Simulation summary

the gas-phase dissociative ionization e⁻ + Ag(PF3) → Ag⁺ + PF3 + 2 e⁻ by r2SCAN-D4//ωB97X-D3(BJ) (remark: not checked against measurements) -> reaction threshold energy from thermochemistry at 0 K 8.04 eV
gas-phase dissociative ionization e⁻ + SiMe2(iBu) → SiMe2 + iBu⁺ (rearranged) + 2 e⁻ by CCSD(T)//ωB97X-D3(BJ) (remark: not checked against measurements) -> reaction threshold energy from thermochemistry at 0 K 9.14 eV
the gas-phase ion-pair formation e⁻ + AcOtBu → CH3C(O)OC(CH3)2⁺ + CH3⁻ + e⁻, parent molecule: tert-butyl acetate by PBE0-D3(BJ)//ωB97X-D3(BJ) (remark: not checked against measurements) -> reaction threshold energy from thermochemistry at 0 K 9.97 eV
gas-phase dissociative ionization e⁻ + ZrCpF3 → ZrCpF2⁺ + F + 2 e⁻ by PBE0-D3(BJ)//ωB97X-D3(BJ) (remark: not checked against measurements) -> reaction threshold energy from thermochemistry at 0 K 13.06 eV
gas-phase ion-pair formation e⁻ + SiEtCl3 → SiEtCl2⁺ + Cl⁻ + e⁻ by CCSD(T)//ωB97X-D3(BJ) (remark: not checked against measurements) -> reaction threshold energy from thermochemistry at 0 K 8.43 eV
gas-phase dissociative ionization e⁻ + SiMe2(SiMe3) → SiMe2⁺ + SiMe3 + 2 e⁻ by PBE0-D3(BJ)//ωB97X-D3(BJ) (remark: not checked against measurements) -> reaction threshold energy from thermochemistry at 0 K 10.09 eV
gas-phase reaction e + ZrF4 → ZrF3 + F⁺ + 2e by r2SCAN-D4//ωB97X-D3(BJ) (remark: not checked against measurements) -> reaction threshold energy from thermochemistry at 0 K 24.23 eV
the gas-phase dissociative electron attachment e⁻ + SOF → SF + O⁻ by ωB97M-V//ωB97X-D3(BJ) (remark: not checked against measurements) -> reaction threshold energy from thermochemistry at 0 K 3.90 eV
H⁻ formation from gaseous SnH2Cl by electron-induced ion-pair dissociation, leaving a rearranged SnHCl⁺ fragment by r2SCAN-D4//ωB97X-D3(BJ) (remark: not checked against measurements) -> reaction threshold energy from thermochemistry at 0 K 9.61 eV
gas-phase dissociative ionization e⁻ + C4F10 → n-C3F7⁺ + CF3 + 2 e⁻, parent molecule: decafluorobutane by r2SCAN-D4//ωB97X-D3(BJ) -> reaction threshold energy from thermochemistry at 0 K 12.70 eV
the gas-phase dissociative electron attachment e⁻ + SiH3(Me-amd) → SiH2(Me-amd) + H⁻, Me-amd: N,N'-dimethylacetamidinato by B2GP-PLYP-D3(BJ)//ωB97X-D3(BJ) (remark: not checked against measurements) -> reaction threshold energy from thermochemistry at 0 K 3.29 eV
dissociative electron attachment to gas-phase BiH2 yielding H⁻ and BiH by ωB97M-V//ωB97X-D3(BJ) (remark: not checked against measurements) -> reaction threshold energy from thermochemistry at 0 K 1.41 eV
gas-phase dissociative ionization e⁻ + SnCl3(acac) → SnCl2(acac) + Cl⁺ + 2 e⁻, acac: acetylacetonato by B2GP-PLYP-D3(BJ)//ωB97X-D3(BJ) (remark: not checked against measurements) -> reaction threshold energy from thermochemistry at 0 K 16.33 eV
the gas-phase dissociative ionization e⁻ + SiHFCl → SiHCl + F⁺ + 2 e⁻ by PBE0-D3(BJ)//ωB97X-D3(BJ) (remark: not checked against measurements) -> reaction threshold energy from thermochemistry at 0 K 22.57 eV
the gas-phase dissociative electron attachment e⁻ + SiH3(SMe) → SiH2(SMe)⁻ + H by PBE0-D3(BJ)//ωB97X-D3(BJ) (remark: not checked against measurements) -> reaction threshold energy from thermochemistry at 0 K 2.02 eV
ionizing electron–SnH(NH2)2 collision producing SnH(NH2) + NH2⁺ + 2e in the gas phase by CCSD(T)//ωB97X-D3(BJ) (remark: not checked against measurements) -> reaction threshold energy from thermochemistry at 0 K 12.66 eV
gas-phase dissociative ionization e⁻ + Al(EtCp) → Al⁺ + EtCp + 2 e⁻ by B2GP-PLYP-D3(BJ)//ωB97X-D3(BJ) (remark: not checked against measurements) -> reaction threshold energy from thermochemistry at 0 K 9.81 eV
reaction CF2ClI(g) + e⁻ → CF2Cl⁻(g) + I(g) by CCSD(T)//ωB97X-D3(BJ) (remark: not checked against measurements) -> reaction threshold energy from thermochemistry at 0 K 0.01 eV
gas-phase dipolar dissociation e⁻ + ZrF4(AsH3) → ZrF4⁻ + AsH3⁺ + e⁻ by r2SCAN-D4//ωB97X-D3(BJ) (remark: not checked against measurements) -> reaction threshold energy from thermochemistry at 0 K 9.41 eV
dissociative ionization channel e⁻ + GaH3(PH3)(g) → GaH3⁺(g, loosely bound fragments) + PH3(g) + 2 e⁻ by ωB97M-V//ωB97X-D3(BJ) (remark: not checked against measurements) -> reaction threshold energy from thermochemistry at 0 K 10.67 eV
the gas-phase dissociative electron attachment e⁻ + HfCpMe2 → HfCpMe⁻ + CH3 by CCSD(T)//ωB97X-D3(BJ) (remark: not checked against measurements) -> reaction threshold energy from thermochemistry at 0 K 2.51 eV
the gas-phase ion-pair formation e⁻ + PGMEA → CH3OCH2CH(O)CH3⁻ + CH3CO⁺ + e⁻, parent molecule: 1-methoxy-2-propyl acetate by r2SCAN-D4//ωB97X-D3(BJ) (remark: not checked against measurements) -> reaction threshold energy from thermochemistry at 0 K 9.23 eV
reaction TeCl(SH)(g) + e⁻ → Te(SH)⁻(g) + Cl(g) by CCSD(T)//ωB97X-D3(BJ) (remark: not checked against measurements) -> reaction threshold energy from thermochemistry at 0 K 0.52 eV
gas-phase dissociative ionization e⁻ + SeMe2 → SeMe + CH3⁺ + 2 e⁻ by CCSD(T)//ωB97X-D3(BJ) (remark: not checked against measurements) -> reaction threshold energy from thermochemistry at 0 K 12.42 eV
gas-phase dissociative ionization e⁻ + Ta(NEtMe)2 → Ta(NEtMe) + NEtMe⁺ (rearranged) + 2 e⁻ by PBE0-D3(BJ)//ωB97X-D3(BJ) (remark: not checked against measurements) -> reaction threshold energy from thermochemistry at 0 K 9.17 eV
gas-phase dissociative electron attachment e⁻ + AlMe3(NHMe2) → AlMe3⁻ + HNMe2 by ωB97M-V//ωB97X-D3(BJ) (remark: not checked against measurements) -> reaction threshold energy from thermochemistry at 0 K 1.36 eV
gas-phase DEA pathway of SeH(SiH3) with SeH⁻ as the ionic fragment and SiH3 as the neutral fragment by CCSD(T)//ωB97X-D3(BJ) (remark: not checked against measurements) -> reaction threshold energy from thermochemistry at 0 K 1.06 eV
the gas-phase dissociative ionization e⁻ + SiClI3 → SiClI2⁺ + I + 2 e⁻ by B2GP-PLYP-D3(BJ)//ωB97X-D3(BJ) (remark: not checked against measurements) -> reaction threshold energy from thermochemistry at 0 K 10.23 eV
gas-phase dissociative ionization e⁻ + SiMe2(OMe) → SiMe(OMe) + CH3⁺ + 2 e⁻ by r2SCAN-D4//ωB97X-D3(BJ) (remark: not checked against measurements) -> reaction threshold energy from thermochemistry at 0 K 12.44 eV
the gas-phase dissociative electron attachment e⁻ + ZnH(OH) → Zn(OH) + H⁻ by B2GP-PLYP-D3(BJ)//ωB97X-D3(BJ) (remark: not checked against measurements) -> reaction threshold energy from thermochemistry at 0 K 2.86 eV
gas-phase reaction e + InOF → InO + F⁺ + 2e by CCSD(T)//ωB97X-D3(BJ) (remark: not checked against measurements) -> reaction threshold energy from thermochemistry at 0 K 21.44 eV
gas-phase dissociative ionization e⁻ + SiF(NHMe) → Si(NHMe)⁺ + F + 2 e⁻ by PBE0-D3(BJ)//ωB97X-D3(BJ) (remark: not checked against measurements) -> reaction threshold energy from thermochemistry at 0 K 12.86 eV